DFT results

## hydroxylated monoclinic ZrO2(-111) surface (4.5 bridging OH/nm²), Br atom (bonded to H, and to Zr of the surface) of intact adsorbed HBr, coverage 0.75 per nm²
r²SCAN+rVV10 results
remark: at best metastable, as a reacted form is lower
bond length Br-H: 1.42 Å
bond length Br-Zr (to the surface): 3.11 Å
height above the adsorbate-free surface's top heavy atom: 1.4 Å